Calculated properties

r²SCAN+rVV10 predicts that a C atom (in C2H6N; bonded to 3 H and N; one of 2 alike) of the adsorbed product of the step Zr(NMe2)4 → Zr(NMe2)3* + NMe2* on clean (100)-oriented TiN surface (coverage 0.86 per nm²) (remark: the program warned about the relaxation's electronic state; the product may have lower forms) has a shortest C–H bond length of 1.09 Å, a max. C-H bond distance of 1.11 Å, an internuclear distance of the carbon-nitrogen bond of 1.44 Å and a height above the topmost non-hydrogen atom of the adsorbate-free surface of 3.0 Å.